compound; space group; method; remark; formation energy referenced to the P2/m phases of HfSTe and HfSeTe [meV per atom]
Hf4Se3STe4; Cm; LDA; doubtful: it includes the strain energy of another functional's geometry; 1.014